Calculated properties

Compound; Symmetry; Method; Remark; Formation energy from the elements [eV atom⁻¹]
ordered InTe0.25Se0.375S0.375; No. 156; PBE+D3(BJ); -; -0.45
ordered ZnSn0.5Si0.5O3; No. 146; MACE-MPA-0+D3(BJ) (machine-learned potential); -; -2.01
Mn5CdS; P4/mmm; MACE-MPA-0 (machine-learned potential); -; 0.13
palladium monoselenide; No. 225; SCAN; doubtful: it includes the strain energy of another functional's geometry; -0.23